First-principles data

## Hf2NbC3 (space group #164), -0.8% [0001] uniaxial strain
r2SCAN results
cell parameter a: 3.245 Å
unit cell dimension c: 7.881 Å
ρ: 11.22 g/cm^3
mean nearest-neighbour (NN) spacing: 2.280 Å
minimum first-shell distance around Nb: 2.261 Å
maximum distance from Nb to its first-shell neighbors: 2.261 Å

## Nb3Sb (space group #223)
PBEsol+DMFT results
theoretical band gap: 0.00 eV
measured: band gap 0 eV (A15, a metal, no gap)